Simulation summary

HSE predicts that monoclinic cerium neodymium promethium nitride (Ce₃NdPm₂N₆) [No. 12] (remark: 4f moments left out) has a sizes of the largest moments within atomic spheres (Ce) of 0.77 μB.

HSE gives tetragonal manganese chromium titanium oxide (MnCrTiO₆) [No. 102] a sizes of the largest moments within atomic spheres (Mn) of 2.65 μB and a sizes of the largest moments within atomic spheres (Cr) of 1.73 μB.

HSE gives tetragonal barium iron fluoride (BaFeF₆) [No. 139] a sizes of the largest moments within atomic spheres (Fe) of 3.27 μB.

HSE predicts that orthorhombic K₂Na₂W₃MoO₁₂ [No. 38] has a sizes of the largest moments within atomic spheres (Mo) of 0.86 μB and a sizes of the largest moments within atomic spheres (W) of 0.12 μB.

HSE predicts that monoclinic iridium tungsten telluride (IrWTe₄) [No. 8] has a sizes of the largest moments within atomic spheres (W) of 0.64 μB.

HSE gives CaPd3V4O12 [R-3] a sizes of the largest moments within atomic spheres (V) of 0.83 μB.

HSE predicts that monoclinic manganese aluminum chloride (MnAlCl₅) [No. 15] has a sizes of the largest moments within atomic spheres (Mn) of 4.43 μB.

HSE gives monoclinic rubidium niobium fluoride (Rb₃NbF₇) [No. 8] a sizes of the largest moments within atomic spheres (Nb) of 0.52 μB.

HSE gives triclinic NiV₂Te₂O₁₀ [No. 2] a sizes of the largest moments within atomic spheres (Ni) of 1.71 μB.

HSE predicts that monoclinic Na₂Mn(PO₄)F [No. 14] has a sizes of the largest moments within atomic spheres (Mn) of 4.27 μB.

HSE gives trigonal ZnIrTeO₆ [No. 163] a sizes of the largest moments within atomic spheres (Ir) of 0.48 μB and a sizes of the largest moments within atomic spheres (O) of 0.11 μB.

HSE gives monoclinic RbCrP₂O₇ [No. 14] a sizes of the largest moments within atomic spheres (Cr) of 2.44 μB.

HSE gives AgCuMnF6 [P42nm] a sizes of the largest moments within atomic spheres (Mn) of 3.34 μB and a sizes of the largest moments within atomic spheres (Cu) of 0.83 μB.

HSE predicts that cubic strontium iron molybdenum oxide (Sr₄Fe₃MoO₁₂) [No. 229] has a sizes of the largest moments within atomic spheres (Fe) of 3.95 μB and a sizes of the largest moments within atomic spheres (O) of 0.12 μB.

HSE gives trigonal lithium barium cerium chloride (LiBaCeCl₆) [No. 163] a sizes of the largest moments within atomic spheres (Ce) of 0.98 μB.

HSE predicts that cubic cobalt platinum oxide (Co₂Pt₂O₇) [No. 227] has a sizes of the largest moments within atomic spheres (Co) of 2.41 μB, a sizes of the largest moments within atomic spheres (O) of 0.40 μB and a sizes of the largest moments within atomic spheres (Pt) of 0.11 μB.